SrMgZnN2 [I4mm] | HSE06 | formation energy: -0.28 eV per atom
La2Cd4Zn2GaSn [C222] | PBEsol+D3(BJ) (remark: doubtful: it includes the strain energy of another functional's geometry) | formation energy: -0.28 eV per atom
CdGa2Se2 [R-3m] | HSE06 | formation energy: -0.44 eV per atom
Ba3InO [Pm-3m] | BEEF-vdW | formation energy: -1.29 eV per atom
Cs2ZnCl3F2 [Amm2] | LDA (remark: doubtful: it relaxed to a cell whose proportions differ from the given one's by over 8%) | formation energy: -1.95 eV per atom
CuPt-ordered InGaP2 [R3m] | OFR2 | formation energy: -0.35 eV per atom
La2TaNb3Rh4 [C222] | r²SCAN | formation energy: -0.41 eV per atom
Mg2HfRh4In [P4/mmm] | PET-OMat-S (machine-learned potential) | formation energy: -0.71 eV per atom
Al3BP4 [P63mc] | SCAN (remark: doubtful: it includes the strain energy of another functional's geometry) | formation energy: -0.54 eV per atom
Sc2Au4ZnGa [P4/mmm] | MACE-MPA-0 (machine-learned potential) | formation energy: -0.62 eV per atom
SrAgCuGe2 [I-4m2] | HSE06 | formation energy: -0.33 eV per atom
SrCaMgAs2 [Cmc21] | r²SCAN | formation energy: -1.30 eV per atom